Computed values

HfPd2Au in P4/mmm by DFT-HSE06 -> DOS within ~0.2 eV of EF 0.248 states/eV per atom, mean Fermi velocity ⟨vF⟩ 8.298 10⁵ m/s
WMo2CrN4 in P3m1, C incorporated on the N sublattice (site 5 of 8), 12.5% C by r2SCAN+SOC (remark: doubtful: the average over energy may be far from the value at the Fermi level itself, and can even change the other way) -> DOS within ~0.4 eV of EF 0.394 states/eV per atom
Ti3VGe4Si4 in C2, neutral Si-on-Ge antisite (next to 3 Ge, 2 Si, 2 Ti and 3 V), 36-atom cell, from the pure elements by DFT-r2SCAN -> defect formation enthalpy ΔHf -0.26 eV
Cs3Li2Br5 in Imm2, neutral Br vacancy (3-fold site), 30-atom cell by DD-PBE0 -> theoretical widest DOS gap near the Fermi level EF 3.847 eV, theoretical gap between the highest occupied and lowest unoccupied levels 2.077 eV, net μ_spin per cell 1 μB, largest local magnetic moment (spin contribution) 0.020 μB